First-principles data

At the transition-state theory on optB88-vdW//r2SCAN+rVV10 level, the reaction Hf(NEtMe)4 → HfC12H32N4(H)* (in which the surface's O-H bond parts, with what it took from the surface in brackets; Hf(NEtMe)4 = tetrakis(ethylmethylamido)hafnium) on a-HfO₂ (6.7 OH/nm²) (1.19 nm² periodic slab, gas held at 10 Pa) (remark: r2SCAN+rVV10 missed its lab check on sticking probabilities; crowded by its periodic images; includes a rearrangement of the surface; one patch of a glass that a learned potential made; with estimated vibrations) shows a log10 of the forward rate constant from the adsorbed state (s⁻¹) at 250 °C of 8.1. At the transition-state theory on rev-vdW-DF2//r2SCAN+rVV10 level, the reaction [C4H10O3Si]* + Ru(tmm)(CO)3 → [C4H10O3Si]Ru(tmm)(CO)2* + CO (Ru(tmm)(CO)3 = tricarbonyl(trimethylenemethane)ruthenium) at a full inhibitor layer of butyltrihydroxysilane (bound by Si(nBu)(OH)3 → SiC4H11O3* + ½ H2; 5.1 per nm²), less one molecule per cell, on bare Ru(0001) (1.57 nm² cell, gas at 10 Pa) (remark: not checked against measurements; the reference layer relaxed to a lower form; with estimated vibrations) shows a log10 of the forward rate constant from the adsorbed state (s⁻¹) at 250 °C of -10.6. According to transition-state theory on optB88-vdW//r2SCAN+rVV10, the reaction MoO2(acac)* + H2 → MoHO(OH)(acac)* on hydroxylated monoclinic ZrO2(-111), with 4.5 bridging OH per nm², carrying the product of O-H* + MoO2(acac)2 → O-MoO2(acac)* + Hacac (1.33 nm² cell, gas at 10 Pa) (remark: not checked against measurements; with estimated vibrations) has a log10 of the forward rate constant from the adsorbed state (s⁻¹) at 250 °C of -2.9. According to transition-state theory on optB88-vdW//r2SCAN+rVV10, the reaction RuCpEt(CO)2 → Ru(C5H5)Et(CO)* + CO (RuCpEt(CO)2 = dicarbonyl(cyclopentadienyl)(ethyl)ruthenium) at a full inhibitor layer of bis(dimethylamino)dimethylsilane (bound by SiMe2(NMe2)2 + H* → SiC4H12N* + C2H7N; 2.1 per nm²), less one molecule per cell, on a-SiO₂ (4.1 OH/nm²) (1.45 nm² periodic slab, gas held at 10 Pa) (remark: not checked against measurements; from a constrained structure, not a true saddle; one patch of a glass that a learned potential made; the reference layer relaxed to a lower form; the slab has a lower form; with estimated vibrations) has a log10 of the forward rate constant from the adsorbed state (s⁻¹) at 250 °C of -11.1.